Formula	Space group	Method	Result
Ag2 Y2 Zn15	R-3m	r2SCAN	wavelength at the reflectance minimum 600 nm; reflectance at the dip minimum 54 %
Cu2 Pt7 Y3	R-3m	r2SCAN	unscreened Drude plasma frequency ħω_p 2.89 eV; lowest principal unscreened plasma frequency 2.75 eV; −ε′/ε″ (633 nm) 0.07; α$_{s}$ (opaque sample) 38 %; T$_{vis}$ of a 10 nm film 19 %; width of the photon-energy range with hyperbolic dispersion 0.00 eV
Ge3 Rh4 Sb1 Sr2	P-4m2	r2SCAN	electric field gradient V$_{zz}$ at Sr 1.74 ×10²¹ V/m²; quadrupole asymmetry parameter for strontium 0.16; magnitude of the Sr quadrupole coupling constant 12.8 MHz; position of the highest-frequency peak in the strontium NQR spectrum 2.13 MHz; electric field gradient V$_{zz}$ at Sb -18.5 ×10²¹ V/m²; quadrupole asymmetry parameter for antimony 0.00
Pt5 Sc6	Immm	r2SCAN	Re(ε) at 633 nm -6.1; imaginary relative permittivity (2nk) at 633 nm 8.4